## Al2Mo3O12 (Pbcn), Nb on Mo's site, site 8d at 0.15 0.1 0.38
DD-RSH-CAM results
(−1/0) acceptor level above the valence band: 3.05 eV
(−1/0) acceptor level below the conduction band: 4.42 eV

## Ti5Ga4 (P6_3/mcm), (10-11) slab, Ti-terminated, with Ga beneath
r2SCAN results
electron work function: 3.9 eV